DFT results

With r2SCAN+rVV10//rev-vdW-DF2, we obtain for CHCOH/Rh(111) (remark: the same calculation in rev-vdW-DF2 missed its lab check; the slab's lower magnetic state isn't used) an adsorption energy, with more negative values meaning stronger binding of -3.82 eV and a reaction energy to form it from the gases CH4, H2O and H2 of 2.17 eV.